| compound | space group | system | theory | remark | result |
|---|---|---|---|---|---|
| a-InZnO (In:Zn = 5:1) | - | O atom (neighbours In at 2.00 Å (which has 4 O), In at 2.03 Å (5 O), In at 2.19 Å (5 O); 3.04 Å from the defect) at an O vacancy (charge +2; the missing O was bonded to 1 In and 2 Zn; nearest metals In at 2.4 Å, Zn at 2.4 Å, Zn at 2.7 Å, In at 3.6 Å and In at 3.7 Å) | r2SCAN with half a core hole | such values missed their lab check; a learned potential made the glass | shift of the onset of the O K-edge absorption (relative to the same atom without the defect) -0.73 eV; shift of the centroid of the O K-edge absorption (relative to the same atom without the defect) -0.20 eV |
| beta-YF<sub>3</sub> | - | phosphorus at an interstitial site (P<sub>i</sub>) | DD-RSH-CAM | a lower state may be missing; this method missed its lab check on levels | zero phonon line (hole capture at charge 0) 7.93 eV; relaxation energy (hole capture at charge 0) 2.47 eV; mean phonon energy (hole capture at charge 0) 39 meV; lower bound on the Huang Rhys factor (hole capture at charge 0) 62.9; classical barrier to nonradiative capture (hole capture at charge 0) 3.02 eV; emission peak if radiative (hole capture at charge 0) 5.46 eV |
| step Si<sub>2</sub>H<sub>6</sub>* + Cl* → SiH<sub>3</sub>SiH<sub>2</sub>* + HCl* on Ru(0001) with a preadsorbed Cl coverage of 5.9 nm⁻² | - | 1.02 nm² surface supercell | rev-vdW-DF2 | this method missed its lab check on clean surfaces' barriers; an adsorbate has partly split; the barrier may be too high, as the path starts above the reactants' lowest state; a lower path, on which other bonds change too, may exist; the barrier may be too low, as DFT didn't follow the whole path | reverse activation barrier from the separately adsorbed products 1.40 eV |
| low-density a-InGaZnO<sub>4</sub> (ρ = 4.75 g/cm³) | - | O atom (bonded to 1 In and 3 Zn; to 1 In and 2 Zn without the defect; 3.37 Å from the defect) at two interstitial H from a split H2 (charge 0; as one H on metal and a hydroxyl; the metals nearest to either H are Zn at 1.9 Å, In at 1.9 Å, Ga at 2.4 Å, In at 2.5 Å and Zn at 3.2 Å) | HSE06 on r2SCAN geometries | such values missed their lab check; a learned potential made the glass | quadrupole coupling C_Q of ¹⁷O -1.18 MHz |
| amorphous Ga<sub>2</sub>O<sub>3</sub> (a-Ga<sub>2</sub>O<sub>3</sub>) | - | Ga atom (neighbours O at 1.86, 1.99, 2.02 and 2.03 Å; nearest metal Ga at 2.92 Å; 1.67 Å from the defect) with the most spin in its sphere at an O vacancy holding one H (charge 0; as H on metal; the missing O was bonded to 3 Ga; nearest metals Ga at 1.5 Å, Ga at 1.7 Å, Ga at 2.7 Å, Ga at 2.8 Å and Ga at 3.4 Å) | DFT (r2SCAN) | not checked against measurements; a learned potential made the glass; this method's Ga and In couplings were 30 to 70% too small in two measured radicals; the isotropic part lacks core polarization; this form is never the stable one in HSE06 | isotropic ⁶⁹Ga hyperfine coupling 2475 MHz; principal ⁶⁹Ga hyperfine value (smallest in size) 2408 MHz; principal ⁶⁹Ga hyperfine value (middle in size) 2409 MHz; principal ⁶⁹Ga hyperfine value (largest in size) 2608 MHz |
| amorphous In-Ga-Zn oxide (In:Ga:Zn = 2:3:1) | - | In atom (bonded to 5 O at 2.09 to 2.17 Å), defect-free, quenched sample 8 | DFT (r2SCAN) | such values missed their lab check, which had only other elements; a learned potential made the glass | quadrupole coupling C_Q of ¹¹⁵In 123 MHz; field-gradient asymmetry η 0.67 |
| ζ-Nb<sub>2</sub>O<sub>5</sub> | - | zinc replacing niobium (Zn<sub>Nb</sub>) | hybrid DFT (HSE06) | the host's gap is unsure | transition level above valence band (0/-3) 1.64 eV; transition level below conduction band (0/-3) 2.44 eV |
| rutile GeO2 | P42/mnm | As on Ge's site next to As on Ge's site, charge +1, spin 1/2, about C2v symmetry, nucleus: O with 2 Ge at 1.87 to 1.88 Å and 1 As at 1.94 Å, 1.94 Å from the atom with the most spin, mean of 2 alike | r2SCAN on HSE06 geometries | this charge is never the stable one; in a test radical the isotropic part was over 25% off the all-electron value | isotropic ¹⁷O hyperfine coupling a -112 MHz; axial ¹⁷O hyperfine coupling b (A∥ = a + 2b) -10.5 MHz |
| zinc blende SiC | - | carbon–carbon complex (C<sub>Si</sub>–C<sub>Si</sub>), energetically preferred configuration in each charge state | hybrid DFT (HSE06) | not checked against measurements | change in formation energy at a hydrostatic volume change of -1.5% (charge +2, Fermi level at the valence band top) -334 meV; change in formation energy at a hydrostatic volume change of +1.5% (charge +2, Fermi level at the valence band top) 318 meV; change in formation energy at -2% biaxial strain in the (001) plane in the most favourable orientation (charge +2, Fermi level at the valence band top) -639 meV; change in formation energy at +2% biaxial strain in the (001) plane in the most favourable orientation (charge +2, Fermi level at the valence band top) 748 meV; change in formation energy at -1% strain under uniaxial stress along [110] in the most favourable orientation (charge +2, Fermi level at the valence band top) -81 meV; change in formation energy at +1% strain under uniaxial stress along [110] in the most favourable orientation (charge +2, Fermi level at the valence band top) 116 meV |
| interstitially incorporated Pt in amorphous Al<sub>2</sub>O<sub>3</sub> | - | total charge +1, E<sub>F</sub> halfway between the band edges, sample mean over cells with the metal at each cell's lowest-energy site | HSE06 on r2SCAN geometries | not checked against measurements; a learned potential made the glass | solution energy (against a free Pt atom) -1.80 eV |
| the reaction CN* → C* + N* on Al/Co-terminated CoAl(110) precovered with 6.6 Al(CH3) per nm² | - | 0.91 nm² cell | rev-vdW-DF2 | not checked against measurements; the program warned about an electronic state | reaction energy (each species adsorbed separately) 0.64 eV |
| the reaction SiHCl3* → SiHCl2* + Cl* on Si-terminated tetragonal MoSi2(112) precovered with 16.9 Si per nm² | - | 1.24 nm² cell | rev-vdW-DF2 | the layer has a lower arrangement that the search missed; the surface itself rearranges; counts from the reactant's rearranged layer; the top may be too high, as its layer is in a higher form than the reactant's | Cl-Si distance in the transition state (breaking bond) 2.21 Å; magnitude of the transition state's imaginary frequency (rigid slab) 90 cm-1; net Bader charge on the adsorbate in the transition state -0.23 e; zero-point correction to the forward barrier -0.03 eV |